Calculated properties

Compound, Space group, System, Theory, Remark, Result
defect spinel Zn2Ti3O8, -, "Zn-site Al, growth conditions giving the lowest defect formation energy", r²SCAN with HSE06 band edges, further charges may be stable, defect formation energy at the valence band maximum (q = +1) -3.20 eV; defect formation energy at the valence band maximum (q = 0) 0.82 eV
CuSn2Sb3, Cc, "(010)-oriented surface, Sb termination above CuSnSb", r²SCAN+rVV10, -, Δz of surface Sb (positive away from the slab center) 0.06 Å
CBTS (BaCu2SnS4), P3121, Cu vacancy, HSE06, -, trap level Et − Ev (0/-1) 0.07 eV; trap depth Ec − Et (0/-1) 1.53 eV
ordered TiPtSn0.5Si0.5, Pm, "Ti vacancy, 1b position, fractional coordinates 0.63, 0.5, 0.88", r²SCAN with HSE06 band edges, -, trap level Et − Ev (-1/-2) 0.53 eV; trap depth Ec − Et (-1/-2) 0.90 eV; trap level Et − Ev (-2/-3) 0.67 eV; trap depth Ec − Et (-2/-3) 0.77 eV; trap level Et − Ev (-3/-4) 0.77 eV; trap depth Ec − Et (-3/-4) 0.67 eV
MoAl4, Cm, "(001) surface, ending in Al over Mo and, on the other side, ending in 2 Al over 2 Al", r²SCAN, -, average surface energy of the two slab faces 1.77 J/m^2; mean surface stress (fxx + fyy)/2 (tension positive) 0.8 N/m
Sr2ScGaS5, Cmc21, "Ga-site Mg, growth conditions giving the lowest defect formation energy", r²SCAN with HSE06 band edges, -, defect formation energy at the valence band maximum (q = +1) 1.00 eV; defect formation energy at the valence band maximum (q = 0) 1.04 eV; defect formation energy at the valence band maximum (q = -1) 1.63 eV
In2GeS4, C2/m, "(100)-oriented surface, half a layer of Ge termination above S", r²SCAN, -, E_surf 0.1 J/m^2
antimony phosphate (SbPO4), P21/m, "O-site S, 2e site (0.39, 0.25, 0.55)", r²SCAN+rVV10 with HSE06 band edges, further charges may be stable, trap level Et − Ev (+1/0) 1.08 eV; trap depth Ec − Et (+1/0) 4.38 eV